Ni2MgTl3F9 (P-3m1) by r2SCAN+U shifted to the HSE06 gap => n∞ 1.81, ε∞ 3.27, refractive index at 589 nm 1.84, birefringence in the long-wavelength limit 0.000, birefringence (λ = 589 nm) 0.000, Abbe's number 36
Au2Cs4O (C2/m) by r2SCAN shifted to the HSE06 gap => n∞ 2.09, ε∞ 4.37, refractive index at 589 nm 2.28, birefringence in the long-wavelength limit 0.065, birefringence (λ = 589 nm) 0.125, direct absorption edge (α = 1 μm⁻¹) 2.36 eV